Computed values

| formula | space group | system | method | remark | result |
|---|---|---|---|---|---|
| Ta$_{2}$N | P-3m1 | random distribution of Ru on the Ta sublattice, 18% of Ta sites, equivalent to 12.1 per 100 total lattice sites | DFT (PBEsol) | - | typical Ru–Ru NN distance 2.85 angstrom; typical nearest-neighbor distance from Ru to N 2.16 angstrom; typical nearest-neighbor distance from Ru to Ta 2.58 angstrom; typical N–N NN distance 2.96 angstrom; typical nearest-neighbor distance from N to Ta 2.11 angstrom; typical Ta–Ta NN distance 2.92 angstrom |
| Ru2Al3 | I4/mmm | antisite disorder, long-range order parameter 0.50, where 1 is ordered and 0 random, begun with parallel moments | DFT (PBEsol) | a cell changed shape, which a film might not allow; relaxed without spin | typical Ru–Ru NN distance 2.73 angstrom; typical nearest-neighbor distance from Ru to Al 2.50 angstrom; typical Al–Al NN distance 2.64 angstrom |